indium selenochloride (space group P21/m)
functional: r2SCAN+rVV10
highest hole effective mass in any crystal direction: 8.67 m0
splitting between the top two valence bands at the VBM: 0.33 eV
minimum energy separation to the next conduction band for states near the CBM: 0.00 eV
smallest energy separation to the next band among states near the valence band maximum: 0.25 eV
average in-plane electron effective mass: 0.43 m0

Mg2P2Se6 (space group R-3)
functional: r2SCAN meta-GGA
theoretical Kane energy at the minimum direct band gap: 0.00 eV

SrIrGe3 (space group I4mm)
functional: r2SCAN meta-GGA
heat of formation: -0.57 eV/atom

delta′-dititanium nitride (space group I41/amd)
functional: r2SCAN meta-GGA
unscreened plasma frequency ω_p from the r²SCAN functional: 3.09 eV
r2SCAN square-wire resistivity ρ (w = 8 nm, T = 300 K): 50.7 μΩ-cm
phonon contribution to the resistivity at 77 K (Ziman formula, r2SCAN meta-GGA): 3.95 μΩ-cm
r2SCAN relative temperature coefficient of the electron-phonon resistivity, d(ln ρ)/dT, at 300 K: 0.42 % per K
τ_Drude (300 K, r2SCAN): 13.4 fs
resistivity anisotropy ρ_max/ρ_min: 1.32